The initial uptake of (1-ethyl-1,4-cyclohexadiene)(ethylbenzene)ruthenium with no inhibitor on bare Ru(0001) versus amorphous Si2N2O with 1.7 NH2, 3.4 OH and 3.4 NH per nm² (precursor at 10 Pa) was studied in transition-state theory on optB88-vdW//r2SCAN+rVV10 (no better than guessing on published processes) (remark: r2SCAN+rVV10 missed its lab check on sticking probabilities; first steps on ideal surfaces, not a film's selectivity; one patch of a glass that a learned potential made; the limits are for a further step that takes 1 s or no time; the slab has a lower form; this approach missed its lab check on selectivity; uptake on Ru(0001) may be too high; uptake on Si2N2O may be too low), where its lower bound on log10(r_uptake on Ru(0001) / r_uptake on Si2N2O) at 150 °C equals 10.4, its lower bound on log10(r_uptake on Ru(0001) / r_uptake on Si2N2O) at 250 °C equals 9.8, its lower bound on log10(r_uptake on Ru(0001) / r_uptake on Si2N2O) at 350 °C equals 9.3, its upper limit of log10 of the uptake rate on Ru(0001) over that on Si2N2O at 150 °C equals 13.9, its upper limit of log10 of the uptake rate on Ru(0001) over that on Si2N2O at 250 °C equals 15.1 and its upper limit of log10 of the uptake rate on Ru(0001) over that on Si2N2O at 350 °C equals 15.9.